Calculated properties

Q: What does PBEsol give for As2Ga3P in No. 156?
A: The volume is 22 Å³ per atom.

Q: What does GFN1-xTB (tight binding) give for Ge3Si in No. 115 (under biaxial strain of +2.4% in the (001) plane)?
A: The volume is 24 Å³ per atom.

Task: estimate the PBE result for HfO8Ti2Zr in No. 2 (+2% biaxial strain parallel to (001), zero out-of-plane strain) (remark: doubtful).
Answer: electron effective mass 1.13 electron masses

Task: estimate the PBEsol result for MnO3Zr in No. 148 (-1.6% strain applied along the [1-100] axis) (remark: doubtful).
Answer: hole mass (harmonic mean over directions) 5.046 m_e